DFT results

In-Ga-Zn oxide (amorphous, 4:1:1 metal atomic ratio), Ga atom (bonded to 4 O; 2.38 Å from the defect) at interstitial H (charge -1; as a hydroxyl; nearest metals Ga at 2.4 Å, In at 2.7 Å, In at 2.7 Å, In at 2.9 Å and In at 3.1 Å) by r²SCAN (remark: not checked against measurements; a learned potential made the glass; metals trap two of the electrons, and in HSE06 such forms are almost never as stable as charge +1; includes a lasting rearrangement of the glass; without the cell's charged background, about 0.2 eV higher per unit of positive charge; with the core hole its sign may differ) → initial-state Ga 1s binding-energy shift (relative to its element's mean in the defect-free film) 0.36 eV, initial-state Ga 1s binding-energy shift (relative to the same atom without the defect) 0.48 eV
SiO2(101) (α-cristobalite, 4.9 single silanols/nm²), band of the Si-O stretch of OH bonded to Si (mixed with the motion of the slab's own bonds; bend of OH bonded to Si; 5 modes per cell) at the reacting site before the step Ta-O-H* + HfCl4 → Ta-O-HfCl3* + HCl (earlier: TaCl5 binds at O-H and loses Cl as HCl, then H2O replaces the grafted group's Cl with OH, releasing HCl (four times)), simulation cell of 1.6 nm² by GGA-PBEsol → mean length of the stretching bonds 1.635 Å